Simulation summary

crystal; case; functional; remark; result
clean Si(001)-2×1, strained by −1.5% in its plane; neutral Ga atom on Si's site, 2.29 nm² cell; rev-vdW-DF2//r²SCAN+rVV10; "r2SCAN+rVV10 missed its lab check; may include the trapping of the dopant's carrier"; "energy change on moving the atom from the ninth layer to the top layer -0.96 eV; E_seg, 9th → 2nd layer (negative if favorable) -0.38 eV; segregation energy from the ninth to the third atomic layer (between the dimer rows), negative if favourable -0.21 eV; energy of the atom in the third layer under a dimer row relative to the ninth layer -0.43 eV; segregation energy to the 6th atomic layer from the 9th (negative = energetically favored) -0.02 eV"
the reaction CH2CC* → CHCC* + H* on Co(0001); -; harmonic transition-state theory on optB88-vdW//rev-vdW-DF2; the same calculation in rev-vdW-DF2 missed its lab check on barriers; "log10 k_fwd (s⁻¹) at 200 °C 4.5; log10 k_fwd (s⁻¹) at 300 °C 5.9; log10 k_fwd (s⁻¹) at 400 °C 7.0; log10 of the site-normalized backward rate constant in s⁻¹ at unit coverages, 300 °C 6.9"
vacancy-compensated La-doped Pca2₁ Hf₀.₅Zr₀.₅O₂, La on 12.5% of cation sites and vacancies on 3.12% of O sites; film orientation (111), +2% biaxial strain, Hf₁₄Zr₁₄La₄O₆₂ simulation cell, one quasi-random structure; PBEsol; "not checked against measurements; the polar phase is strongly distorted"; theoretical band-gap energy (counting any defect levels) 3.79 eV
baddeleyite (ZrO₂); aluminum replacing zirconium, -1 charge state, 1 × 10²⁰ defects per cm³, excluding phonon scattering by free carriers; PBEsol (partly with r²SCAN force constants) + T-matrix and Boltzmann transport; "the same calculation in r2SCAN missed its lab check on dopants that give free carriers; the defect's scattering is probably a little low; the host's anharmonic force constants fit less well than usual"; "average rate of phonon scattering by defects at 1.5 THz 2.2 ns⁻¹; average rate of phonon scattering by defects at 2 THz 6.7 ns⁻¹; average rate of phonon scattering by defects at 3 THz 41 ns⁻¹; average rate of phonon scattering by defects at 4 THz 88 ns⁻¹; average rate of phonon scattering by defects at 6 THz 100 ns⁻¹; average rate of phonon scattering by defects at 8 THz 130 ns⁻¹"
a-SiO₂ in the dried state (surface concentration of free OH: 1.4/nm²) with Si sites that are strained and exposed; "reaction MoO2Cl2 → MoO2Cl2* (in which the surface's O-Si bond parts) at a full inhibitor layer of aniline (bound by aniline → C6H6N* + H*; 1.4 per nm²), less one molecule per cell,, in-plane cell area 1.45 nm², pressure of the gas 10 Pa"; transition-state theory on r²SCAN+rVV10; "not checked against measurements; an unconfirmed saddle; one patch of a glass that a learned potential made; the product can fall back, so it assumes a further step that takes 1 s; the slab has a lower form; with estimated vibrations"; "common logarithm of the net per-site reaction rate in s⁻¹ at 250 °C, competition from other reactions ignored 3.0; common logarithm of the net per-site reaction rate in s⁻¹ at 400 °C, competition from other reactions ignored 1.6; common logarithm of the net per-site reaction rate in s⁻¹ at 550 °C, competition from other reactions ignored -1.0"
dissociation step *Ru(CH₂CHCHCH₂)(CO)₃ → *Ru(CO)₃ + *CH₂CHCHCH₂ on the (0001) facet of Ru; -; r²SCAN+rVV10//rev-vdW-DF2; this method puts whole depositions too far uphill; surface reaction energy ΔE, each adsorbate in its own cell -0.14 eV
otherwise H-covered Si(110); "reaction Si2H5* + H* → SiH2* + SiH4(g) (elimination from an adsorbed fragment; the group's SiH3 leaves with the other site's H, and its Si atom bonds to that site) at two bonded surface atoms (Ge-Si2H5 and Ge-H), 1.25 nm² cell"; RPBE//r²SCAN+rVV10; not checked against measurements; "energy of reaction including desorption of the gaseous product 1.17 eV; reaction energy (to the adsorbed products, before desorption) 1.27 eV; energy required to desorb the gaseous product -0.10 eV"
bare silicon (001) surface with a 2×1 reconstruction; band of the antisymmetric Si-Cl stretch of Cl bonded to Si (2 modes per cell) at the reacting site after the step SiHCl3(g) → SiCl3* + H* (at the two atoms of one dimer (bare Si and bare Si)), 2.4 nm² supercell; rev-vdW-DF2; "not checked against measurements; the product may have lower forms"; integrated IR absorption intensity per cell, polarised along the surface normal 47 km/mol